DFT results

Crystal & Space group & System & Method & Remark & Result \\
\hline
YAl$_3$N$_4$ & Cm & Bi atom occupying an Al lattice site, chemically ordered alloy, 2a site, 4 N neighbors, mean bond length 1.96 Å & r2SCAN & - & r$_{min}$(Bi–N), charge state q = +2 2.15 Å; Bi off-site displacement, q = +2 0.06 Å; r$_{min}$(Bi–N), charge state q = -1 2.32 Å; Bi off-site displacement, q = -1 0.29 Å; r$_{min}$(Bi–N), charge state q = -2 2.36 Å; Bi off-site displacement, q = -2 0.49 Å \\
amorphous In-Zn oxide (In:Zn = 2:1) & - & O atom (bonded to 2 In and 2 Zn at 1.95 to 2.20 Å), defect-free, quenched sample 5 & r2SCAN with semicore states & such values missed their lab check; a learned potential made the glass & ¹⁷O quadrupole coupling C_Q (eQV_zz/h) -2.00 MHz \\
Mo(CO)6* dissociation to Mo(CO)5* + CO* on CO-precovered Mo(110) (9.1 CO nm⁻²) & - & periodic surface cell of 1.75 square nanometres & rev-vdW-DF2 & this method missed its lab check on clean surfaces' barriers; any barrier to entering the layer is left out & E$_{TS}$ relative to the gas-phase reactant -1.87 eV \\
CuAu-type In$_{0.5}$Ga$_{0.5}$As & - & defect pair of a S atom occupying an As lattice site and a vacant As site, 0 charge state, (001) monolayer superlattice of In and Ga planes approximating the largely random alloy & r2SCAN & - & Bader charge of one In atom 3.8 Å from the defect center 0.81 e; Bader charge of one As atom 4.5 Å from the defect center -0.69 e; Bader charge of one Ga atom 4.5 Å from the defect center 0.78 e; Bader charge of one In atom 4.6 Å from the defect center 0.69 e; Bader charge of one As atom 4.7 Å from the defect center -0.69 e; Bader charge of one In atom 4.7 Å from the defect center 0.71 e \\
3C-SiC & F$\bar{4}$3m & Pt atom occupying a Si lattice site, 3C polytype, charge 0, spin 1, about Cs symmetry, nucleus: C with 4 Si at 1.88 to 1.89 Å, 4.76 Å from the atom with the most spin, mean of 4 alike, the higher in isotropic coupling's size of 2 such & DD-PBE0 on HSE06 geometries & the ground state is unsure & isotropic ¹³C hyperfine coupling constant 5.46 MHz; dipolar ¹³C hyperfine coupling constant T (A∥ = a$_{iso}$ + 2T) 0.77 MHz; spin density integrated over the atom's Voronoi cell 0.014 electrons \\
C & Fd-3m & interstitial B, net spin 0 μB at charge -1 and 1 μB at charge -2, in a metastable form at charge -1 & r2SCAN & the same atoms are lower as another defect; one charge would lose its carrier to a band; such values missed their lab check & PL FWHM (0 K, hole capture, initial charge -2) 0.27 eV \\
a-InGaZnO (In:Ga:Zn = 5:1:6) & - & O atom (bonded to 1 In and 3 Zn; 3.14 Å from the defect) at interstitial H (charge -1; as H on metal; nearest metals Zn at 1.6 Å, Zn at 1.9 Å, In at 2.0 Å, Zn at 2.2 Å and In at 3.4 Å) & r2SCAN & not checked against measurements; a learned potential made the glass; usually not the lowest form at this charge; without the cell's charged background, about 0.2 eV higher per unit of positive charge; with the core hole its sign may differ & O 1s BE shift (initial state only) vs. mean O BE of the defect-free film -0.24 eV; initial-state chemical shift of the O 1s XPS binding energy from the same atom's defect-free value 0.02 eV \\
reaction Rh(EtCp)(cod)* + O* → Rh(cyclo[C(CHCH3)CHCHCHCH])(cod)* + OH* on Rh(211) & - & cod: 1,5-cyclooctadiene & r2SCAN+rVV10//rev-vdW-DF2 & the same calculation in rev-vdW-DF2 missed its lab check; an adsorbate's ring lies on the surface, and has nearly left its metal; the barrier may be far too high, as the path may not begin at the reactant's lowest pose; the slab's lower magnetic state isn't used & reaction barrier referenced to the separately adsorbed reactants 1.42 eV \\
amorphous In2O3 & - & O atom (bonded to 3 In; 3.13 Å from the defect) at an O vacancy holding one H (charge -1; as H on metal; the missing O was bonded to 3 In; nearest metals In at 1.7 Å, In at 1.9 Å, In at 2.2 Å, In at 3.3 Å and In at 3.7 Å) & LAK on r2SCAN geometries & such values missed their lab check; a learned potential made the glass; the structure isn't a minimum in HSE06; it may ionize in a larger cell; metals trap two of the electrons, and in HSE06 such forms are almost never as stable as charge +1 & ¹⁷O quadrupole coupling C_Q (eQV_zz/h) 4.43 MHz \\
bare θ-TaN(0001), ending in Ta & - & Mo atom (in ClMo; bonded to Cl, and to 3 Ta of the surface) of reacted MoO2Cl2 (split into ClMo (on Ta), 2 × O (on Ta) and Cl (on Ta)), coverage 1.12 per nm² & r2SCAN ΔSCF on r2SCAN+rVV10 geometries & not checked against measurements; the surface is metastable, as it has a lower form; other products may be lower; less sure for a transition metal in a compound & vacuum-referenced Mo 3d5/2 binding-energy shift (work function of the adsorbate-free surface added) vs. gas-phase MoO$_2$Cl$_2$ (Mo bonded to 2 O and 2 Cl) -7.41 eV; Mo 3d5/2 initial-state CLS (vs. Mo bonded to 2 O and 2 Cl in gas-phase MoO$_2$Cl$_2$, adsorbate-free surface work function added) -3.43 eV; final-state (screening) part of the Mo 3d5/2 shift (relative to Mo bonded to 2 O and 2 Cl in gaseous MoO2Cl2, after adding the adsorbate-free surface's work function) -3.98 eV \\
perfect crystal of fcc Cu & - & mode I loading normal to (11$\bar{1}$) at 0 K, fixed cross-section, no shear, slip suppressed by the minimum cell size, tension positive & RPBE & - & stress along the loading direction at 0% strain 0.0 GPa; stress along the loading direction at 3% strain 5.4 GPa; stress along the loading direction at 6% strain 9.6 GPa; stress along the loading direction at 9% strain 13.0 GPa; stress along the loading direction at 12% strain 15.6 GPa; stress along the loading direction at 15% strain 17.3 GPa \\
dissociation of SiH$_2$I$_2$* into SiH$_2$I* and I* on the Si-terminated NbSi$_2$(10$\bar{1}$2) surface precovered with 13.7 Si atoms/nm² & - & surface cell area 1.53 nm² & harmonic transition-state theory on r2SCAN+rVV10//rev-vdW-DF2 & the same calculation in rev-vdW-DF2 missed its lab check on clean surfaces' barriers; the layer has a lower arrangement that the search missed & log10 k$_{fwd}$ (s⁻¹) at 200 °C 9.7; log10 k$_{fwd}$ (s⁻¹) at 300 °C 10.2; log10 k$_{fwd}$ (s⁻¹) at 400 °C 10.5; reactive sticking coefficient at 300 °C (log10) -1.5 \\
ZrO$_2$, tetragonal, S.G. P42/nmc, cation sites 6.25% Y and 3.12% W & - & fully relaxed, single Zr$_{29}$Y$_2$WO$_{64}$ SQS & LDA & not checked against measurements & pseudocubic short-axis length 5.051 Å; second-longest pseudocubic lattice parameter 5.051 Å; longest pseudocubic lattice constant 5.110 Å \\
Al3Sc & Pm-3m & L12 structure, under a constant hydrostatic pressure of 8 GPa, in tension along [111], other stresses relaxed, stress and strain counted from the hydrostatic state & r2SCAN & - & [1$\bar{1}$0] lateral strain at a longitudinal tensile strain of 1% -0.2 %; [1$\bar{1}$0] lateral strain at a longitudinal tensile strain of 2.5% -0.4 %; [1$\bar{1}$0] lateral strain at a longitudinal tensile strain of 5% -0.7 %; [1$\bar{1}$0] lateral strain at a longitudinal tensile strain of 7.5% -1.0 %; [1$\bar{1}$0] lateral strain at a longitudinal tensile strain of 10% -1.2 %; [1$\bar{1}$0] lateral strain at a longitudinal tensile strain of 12.5% -1.4 % \\
amorphous In-Zn oxide (In:Zn = 1:1) & - & 36 In atoms, defect-free, quenched sample 5 & r2SCAN & not checked against measurements; a learned potential made the glass & In 1s XPS binding energy shift from the all-In average (initial-state approximation, mean of the 16 sites coordinated to 5 O) 0.01 eV; In 1s XPS binding energy shift from the all-In average (initial-state approximation, mean of the 19 sites coordinated to 6 O) -0.03 eV \\
aqueous-phase reaction of Si(OH)$_3$-OH with water that breaks the Si–O bond & - & neat H₂O, associative path, 2 added explicit H₂O & r2SCAN-D4/SMD//B3LYP-D4 & this method missed its lab check & free energy of activation ΔG$_{act}$ (25 °C, max. rise from reactants or any prior minimum) 82.4 kJ mol⁻¹; log10 k (Eyring, per bond, k in s⁻¹, 25 °C, pure water) -1.6 \\